DFT results

crystal & space group & method & density [g/cm³] & mean distance to the nearest neighbour [Å] & lattice constant a [Å] & lattice constant b [Å] & lattice constant c [Å] & β of the conventional cell [°] \\
\hline
LuYCl$_{2}$Br$_{4}$ & C2 & r2SCAN+D3(BJ) & 4.141 & 2.674 & 7.023 & 11.81 & 6.722 & 109.7 \\